Computed values

Q: What does r2SCAN, for the best-conducting or the mean polarisation give for tetragonal niobium selenide Nb₅Se₄ [I4/m]?
A: The ħω_p of the lowest plasmon (most conductive polarisation or polarisation average) is 21.89 eV.

Task: estimate the r2SCAN, for the best-conducting or the mean polarisation result for cubic thallium molybdenum oxide TlMoO₃ [Pm3̄m].
Answer: ħω_p of the lowest plasmon (most conductive polarisation or polarisation average) 1.52 eV

Task: estimate the r2SCAN, for the best-conducting or the mean polarisation result for antiperovskite Sr₃PbN.
Answer: ħω_p of the lowest plasmon (most conductive polarisation or polarisation average) 1.63 eV

Q: What does r2SCAN+rVV10, for the best-conducting or the mean polarisation give for tetragonal Br1 Te4 Tl3 [P4/mmm]?
A: The ħω_p of the lowest plasmon (most conductive polarisation or polarisation average) is 2.73 eV.